bare W(110), ordered monolayer of the carboxylic acid C13H23F3O2 (R-COOH → RCOO* + ½ H2, R = 12,12,12-trifluorododecyl), 4.72 molecules per nm², 1 per cell by optB88-vdW on rev-vdW-DF2 geometries (remark: this kind of calculation missed its lab check; such changes were mostly too negative; noisy by about 0.05 eV; a carboxylate has bent over, and binds through its carbon too) => change in work function on coating 0.35 eV